{"compound": "Si2N2O", "system": "recoiling O atom, sinoite structure, axes c < b < a, bonded to 2 Si, 200-atom cell at 0 K, kicked along [0.34 -0.12 -1], 70° from pointing at a bonded neighbour, on a line that passes 0.9 Å from the N atom 3.4 Å ahead, one trajectory after a recoil of 10.9 eV", "method": "r2SCAN molecular dynamics", "number of vacant N sites left": 0.00, "number of vacant O sites left": 1, "number of vacant Si sites left": 0.00, "number of atoms left out of place (interstitial, shifted or on another element's site)": 1, "number of atoms that took a like atom's site": 0.00, "final distance of the struck atom from its site [Å]": 2.2}
{"compound": "Si3N4", "system": "recoiling N atom, β-Si3N4 lattice, recoil atom on a C3 axis with 3 Si nearest neighbors, 182-atom box at 0 K, launched with 17.2 eV of kinetic energy along [-0.01 0.26 -0.26 -1], 64° off head-on with a bonded neighbor, launch line missing the N atom 2.4 Å ahead by 1.5 Å, single MD run", "method": "r2SCAN molecular dynamics", "number of vacant N sites left": 1, "number of vacant Si sites left": 0.00, "number of atoms left out of place (interstitial, shifted or on another element's site)": 2, "number of atoms that took a like atom's site": 1, "final distance of the struck atom from its site [Å]": 2.8}